According to r2SCAN ΔSCF, a Ga atom (neighbours O at 1.80, 1.82 and 1.86 Å; H at 1.69 Å; nearest metal Ga at 3.15 Å; 1.69 Å from the defect) at an O vacancy holding one H (charge -1; as H on metal; the missing O was bonded to 3 In and 1 Ga; nearest metals Zn at 1.4 Å, In at 1.8 Å, In at 2.3 Å, Ga at 3.0 Å and Ga at 3.5 Å) in amorphous InGaZnO4 with a low mass density of 5.53 g cm⁻³ (remark: not checked against measurements; a learned potential made the glass; metals trap two of the electrons, and in HSE06 such forms are almost never as stable as charge +1; includes a lasting rearrangement of the glass; without the cell's charged background, about 0.2 eV higher per unit of positive charge) has a core-level Ga 2p binding-energy shift (relative to its element's mean in the defect-free film) of 0.07 eV.